Calculated properties

Sb2O2ClBr, sheet, +1.2% uniaxial strain in its plane, at right angles to a shortest lattice vector
functional: DFT-PBEsol
electron effective mass: 0.26 m_e

MnFe3Ni12 (P4/mmm), -1.6% biaxial strain in the (001) plane
functional: SevenNet-0 (machine-learned potential)
cell volume per atom: 11 Å³/atom

NaMgHBr2 (Pmmm), P = 5 GPa
functional: vdW-DF
cell volume per atom: 20 Å³/atom

Zr3TiS8 (Pmm2)
functional: DFT-r2SCAN
enthalpy of formation: -1.6 eV/atom